Within r2SCAN+rVV10, an isolated Co adatom on Al(111) with 25% Pt in the top layer (remark: a lower site may have been missed; the adatom is metastable, as it's lower once it enters or rearranges the surface; functionals disagree on its spin; the added element's arrangement is assumed) is found to have a closest Al separation at the energetically most favourable adsorption site of 2.43 Å, a perpendicular height over the clean surface's highest atom, in the most favorable site of 1.79 Å and an adatom local spin magnetic moment, magnitude, by Hirshfeld analysis at the energetically most favourable site of 2.05 μ_B.